First-principles data

Al2 Ga1 In2 P5 in R3m; r2SCAN; direction-averaged hole mass m$_{h}$ (harmonic mean) 0.284 m₀
As2 Au3 Cu3 in Fmmm; optB88-vdW (remark: doubtful); direction-averaged hole mass m$_{h}$ (harmonic mean) 0.568 m₀
Na2Mg2PAs in P4mm; PBEsol (remark: doubtful); direction-averaged hole mass m$_{h}$ (harmonic mean) 0.318 m₀
Ba1 Bi2 O6 in P$\bar{3}$1m; HLE17 (remark: doubtful); direction-averaged hole mass m$_{h}$ (harmonic mean) 5.212 m₀
CaMg2P2 in P-3m1; LDA; direction-averaged hole mass m$_{h}$ (harmonic mean) 0.334 m₀
Br5 I3 Pt4 in P1; PBEsol (remark: doubtful); direction-averaged hole mass m$_{h}$ (harmonic mean) 0.646 m₀
As1 Au1 Ba1 Ca1 in F$\bar{4}$3m; PBEsol+D3; direction-averaged hole mass m$_{h}$ (harmonic mean) 0.261 m₀
Br6 Pd1 Tl2 in Fm$\bar{3}$m; LDA (remark: doubtful: the gap is so narrow that the bands may be inverted); direction-averaged hole mass m$_{h}$ (harmonic mean) 1.133 m₀
Ba1 Hf1 O8 V2 in P$\bar{3}$m1; optB88-vdW+U (remark: doubtful); direction-averaged hole mass m$_{h}$ (harmonic mean) 2.182 m₀
Ca3 F3 P1 in P2$_{1}$/m; PBEsol (remark: doubtful); direction-averaged hole mass m$_{h}$ (harmonic mean) 0.962 m₀
Ag1 Al2 Li1 Se4 in I$\bar{4}$2m; mTASK (remark: doubtful); direction-averaged hole mass m$_{h}$ (harmonic mean) 1.017 m₀
Ga3BP4 in Amm2; r2SCAN; direction-averaged hole mass m$_{h}$ (harmonic mean) 0.237 m₀